[LAK on r2SCAN geometries] amorphous InGaZnO4, Zn atom (bonded to 4 O; 3.78 Å from the defect) at an O vacancy (charge +2; the missing O was bonded to 1 Ga and 3 Zn; nearest metals Zn at 2.1 Å, Zn at 2.6 Å, Zn at 2.7 Å, Ga at 2.9 Å and In at 3.5 Å) (remark: such values missed their lab check; a learned potential made the glass): ⁶⁷Zn NQCC (C_Q) = 31.1 MHz